compound	symmetry	functional	energy by which the lowest direct gap exceeds the band gap with the DD-r2SCANH functional [eV]
orthorhombic BeSiN2	No. 33	DD-r2SCANH	0.19